DFT results

| crystal | case | method | remark | result |
|---|---|---|---|---|
| Al2O3 (amorphous, 7.2 surface OH per nm²) | surface Al atom (bonded to 5 O, and to O of the adsorbate; 1.9 Å below the adsorbate-free surface's top heavy atom) beside intact adsorbed tBuCOOH, at a coverage of 0.90/nm² | PBEsol ΔSCF on r²SCAN+rVV10 geometries | one small patch, and a learned potential made the glass; the surface is metastable, as it has a lower form; its calibration, in a metal, may not carry over | Al 2p3/2 core-electron binding energy (CEBE) from the adsorbate-free substrate's vacuum level on a scale anchored to one measured line 79.71 eV |
| bare RuAl(110) | surface Al atom (bonded to 6 Ru and Al, and to 2 F of the adsorbate; 0.2 Å above the adsorbate-free surface's top heavy atom) beside reacted WF6 (split into F4W (on Al and Ru) and 2 × F (on Al and Ru)), coverage 1.00 per nm² | r²SCAN ΔSCF on r²SCAN+rVV10 geometries | its lab check passed, but had no case like this; its calibration, in a metal, may not carry over; other products may be lower | Al 2p3/2 core-electron binding energy (CEBE) from E_F on a scale anchored to one measured line 72.99 eV |